Calculated properties

1. ZrIn2Tl2Te4 (space group P-1): SCAN0 (remark: doubtful: it includes the strain energy of another functional's geometry) formation energy referenced to the C2/m phases of Tl4ZrTe4 and In4ZrTe4 -8.909 meV/atom